Calculated properties

[PBEsol on HSE06 geometries] MgO (Fm-3m), Mn on Mg's site, charge +2, spin 3/2, about Oh symmetry: combined contribution of all magnesium atoms to the net spin magnetisation = 0.03 electrons, combined contribution of all manganese atoms to the net spin magnetisation = 2.74 electrons, combined contribution of all oxygen atoms to the net spin magnetisation = 0.23 electrons